Calculated properties

With DFT (PBEsol), we obtain for the (11-20) surface of Al2AsSb (space group P3m1) (6.3 Å film) a γ_surf of 0.62 J/m2.